Computed values

The reaction Hf(NMe2)4 → C8H23HfN4* + H* (by C-H scission; Hf(NMe2)4 = tetrakis(dimethylamido)hafnium) at a full inhibitor layer of acetic acid (bound by AcOH → C2H3O2* + ½ H2; 7.6 per nm²), less one molecule per cell, on clean Ru(0001) (cell footprint 1.57 nm², gas pressure set to 10 Pa) was studied in transition-state theory on r2SCAN+rVV10 (remark: not checked against measurements; a product has no bond to the surface, and might desorb; an unconfirmed saddle; assumes that the H is carried off; with estimated vibrations), where its lg(r_net / s⁻¹) per site, competing pathways excluded, T = 150 °C equals -8.7, its lg(r_net / s⁻¹) per site, competing pathways excluded, T = 250 °C equals -8.3 and its lg(r_net / s⁻¹) per site, competing pathways excluded, T = 350 °C equals -8.0.